DFT results

In the lab, undoped Ta2O5 (phase not stated) shows a band gap of 3.9 eV.
Task: estimate the DD-RSH-CAM result for Gd replacing Ta in Ta₂O₅ (tantalum oxide) (Cmmm) (1 of 12 replaced).
Answer: theoretical widest gap near the Fermi level 2.383 eV, theoretical gap between filled and empty levels 2.109 eV, net spin moment of the cell 5 μB and largest spin moment on one atom 6.855 μB

Task: estimate the MGGAC result for Cr₂TiO₄ (chromium titanium oxide) (Fddd).
Answer: theoretical widest gap near the Fermi level 1.357 eV and theoretical gap between filled and empty levels 1.357 eV

Task: estimate the WC result for Zr replacing La in LaYO₃ (lanthanum yttrium oxide) (P-6m2) (1 of 6 replaced).
Answer: theoretical widest gap near the Fermi level 1.752 eV and theoretical gap between filled and empty levels 0.000 eV

Q: What does GGA-PBEsol give for 2H-CuAlO₂ (P6₃/mmc)?
A: The theoretical widest gap near the Fermi level is 1.967 eV and the theoretical gap between filled and empty levels is 1.967 eV.